DFT results

compound; symmetry; system; theory; remark; isotropic ⁶⁹Ga hyperfine coupling a [MHz]; axial ⁶⁹Ga hyperfine coupling b (A∥ = a + 2b) [MHz]
alpha-GaN; -; lithium at an interstitial site complexed with manganese on the gallium site (Li_i–Mn_Ga), charge 0, spin 5/2, about Cs symmetry, nucleus: Ga with 4 N at 1.90 to 1.96 Å, 3.09 Å from the atom with the most spin, mean of 2 alike; HSE06 hybrid DFT; the isotropic part lacks core polarization; 10.3; 0.73
β-Ga2O3; -; zinc on the gallium site complexed with aluminum on the gallium site (ZnGa–AlGa), charge 0, spin 1/2, on the Ga site with 4 O at a mean 1.84 Å and the Ga site with 6 O at a mean 2.00 Å, about C1 symmetry, nucleus: Ga with 4 O at 1.81 to 1.91 Å, 1.91 Å from the atom with the most spin; DD-PBE0 on HSE06 geometries; the isotropic part lacks core polarization; -65.2; -1.16
3C-GaP; -; hydrogen at an interstitial site complexed with a vacant gallium site (H_i–Va_Ga), charge -1, spin 1/2, about Cs symmetry, nucleus: Ga with 4 P at 2.35 to 2.38 Å, 2.35 Å from the atom with the most spin, mean of 2 alike; HSE06 hybrid DFT; the isotropic part lacks core polarization; -42.6; 3.45
zincblende GaAs; -; vacant arsenic site complexed with beryllium on the gallium site (VAs–BeGa), charge -1, spin 1/2, about Cs symmetry, nucleus: Ga with 3 As at 2.49 Å, with the most spin; DD-PBE0 on HSE06 geometries; "this charge is never the stable one; the isotropic part lacks core polarization"; 1993; 62.5
InGaZnO4; P2/m; vacant oxygen site complexed with zinc on the gallium site (VO–ZnGa), Ga and Zn ordered in rows, charge 0, spin 1/2, on the O site with 2 Ga and 2 Zn at a mean 1.99 Å, about Cs symmetry, nucleus: Ga with 5 O at 1.86 to 2.17 Å, 3.35 Å from the atom with the most spin, mean of 2 alike; PBEsol on HSE06 geometries; "this charge is never the stable one; the isotropic part lacks core polarization"; 43.9; 0.77